Computed values

Within the RPA on formation and cohesion (on PBEsol's orbitals), LiYSiO4 (space group #9) is found to have a formation energy in the random phase approximation of -3.23 eV atom⁻¹ and a RPA atomization energy per atom of 6.01 eV atom⁻¹.
Cr2CClF (space group P2/m) was studied in r2SCAN+rVV10, where its ρ_calc equals 4.42 g/cm^3, its decomposition energy ΔE_d (compound minus competing phases) equals 15 meV/atom and its E_coh equals 4.75 eV atom⁻¹.